Computed values

We ran HSE on K3Sr2Cl7 (I4/mmm) and found that its computed least direct gap is 5.78 eV and its computed band gap with spin-orbit coupling is 5.68 eV.

We ran r²SCAN on tetragonal radium americium tantalum oxide Ra2AmTaO6 (I4/m, No. 87) and found that its computed least direct gap is 0.72 eV and its computed band gap with spin-orbit coupling is 0.33 eV.

When sanbornite (BaSi2O5) is calculated with HSE, the computed least direct gap is 6.63 eV and the computed band gap with spin-orbit coupling is 6.58 eV.

We ran r²SCAN on monoclinic cerium cobalt sulfide Ce8CoS17 (C2/m, No. 12) and found that its computed least direct gap is 0.08 eV.